germanium on the zinc site near the interface of a-Al2O3 on a-InGaZn4O7, in the amorphous InGaZn4O7, 2.3 Å away from interface 1 by HISS (remark: one site in one model; shallow levels aren't counted) => Fermi-level-independent charge state in the band gap of amorphous InGaZn4O7 2 e
V_O–F complex near the a-HfO2/a-InGaZn4O7 interface, in the amorphous HfO2, 1.8 Å away from interface 1 by DFT (r2SCAN) (remark: one site in one model; shallow levels aren't counted) => Fermi-level-independent charge state in the band gap of amorphous InGaZn4O7 1 e